First-principles data

When the reaction Co(CO)3(NO) → Co(CO)3* + NO* at a full inhibitor layer of butanethiol (bound by BuSH → C4H9S* + ½ H2; 6.1 per nm²), less one molecule per cell, on bare Cu(111) (1.48 nm² cell) is calculated with optB88-vdW//r²SCAN+rVV10 (remark: not checked against measurements), the energy of the adsorbed products relative to the separated reactants is 1.22 eV.
We ran transition-state theory on HSE06-D3(BJ)//r²SCAN+rVV10 on the reaction O-H* + Y(MeCp)3 → O-Y(MeCp)2* + MeCpH (Y(MeCp)3 = tris(methylcyclopentadienyl)yttrium) at a full inhibitor layer of (dimethylamino)trimethylsilane (bound by SiMe3(NMe2) + H* → SiC3H9* + C2H7N; 2.8 per nm²) on a-SiO2 with a surface OH coverage of 4.1 per nm² (1.45 nm² supercell, gas pressure 10 Pa) (remark: not checked against measurements; a product has no bond to the surface, and might desorb; a spectator ligand has slipped on or left its metal; one patch of a glass that a learned potential made; other bonds change too; the slab has a lower form; with estimated vibrations) and found that its log₁₀ of the net reaction rate per surface site (s⁻¹) at 150 °C, side reactions ignored is -33.8, its log₁₀ of the net reaction rate per surface site (s⁻¹) at 250 °C, side reactions ignored is -27.8 and its log₁₀ of the net reaction rate per surface site (s⁻¹) at 350 °C, side reactions ignored is -23.8.
We ran r²SCAN+rVV10 on bis(ethylcyclopentadienyl)ruthenium adsorbed on a full inhibitor layer of aniline (bound by aniline → C6H6N* + H*; 1.7 per nm²) on bare amorphous HfO2 surface (in-plane cell area 1.19 nm²) (remark: not checked against measurements; crowded by its periodic images; one patch of a glass that a learned potential made) and found that its molecular adsorption energy (negative if bound) is -1.03 eV.
When the reaction [C4H7O2]* + Mo(CO)6 → [C4H7O2]Mo(CO)5* + CO at a full inhibitor layer of butanoic acid (bound by nPrCOOH → C4H7O2* + ½ H2; 5.6 per nm²) on clean (100) surface of TiN (1.78 nm² supercell, gas pressure 10 Pa) is calculated with transition-state theory on optB88-vdW//r²SCAN+rVV10 (remark: not checked against measurements; from a constrained structure, not a true saddle; the final products' energy is unknown; with estimated vibrations), the log₁₀ of the net reaction rate per surface site (s⁻¹) at 150 °C, side reactions ignored is -70.0, the log₁₀ of the net reaction rate per surface site (s⁻¹) at 250 °C, side reactions ignored is -57.0 and the log₁₀ of the net reaction rate per surface site (s⁻¹) at 350 °C, side reactions ignored is -48.2.
When the reaction MoF6 → MoF5* + F* on bare Ru(10-10) (0.92 nm² cell) is calculated with rev-vdW-DF2//r²SCAN+rVV10 (remark: r2SCAN+rVV10 missed its lab check on barriers; its electronic state is in doubt; r2SCAN+rVV10's magnetism here may be an artefact), the Ea from the adsorbed state is 0.16 eV and the ETS relative to the separated reactants is -2.58 eV.
When the reaction [C6H5O3P]H* + MoCl5 → [C6H5O3P]MoCl4* + HCl at a full inhibitor layer of phenylphosphonic acid (bound by PhPO3H2 → PC6H6O3* + ½ H2; 2.0 per nm²) on pristine W(110) (1.48 nm² supercell, gas pressure 10 Pa) is calculated with transition-state theory on r²SCAN+rVV10 (remark: not checked against measurements; with estimated vibrations), the base-10 logarithm of the reverse rate coefficient in s⁻¹ at 400 °C is 11.9 and the log10 of the probability of reaction per gas-surface collision at 400 °C is 0.0.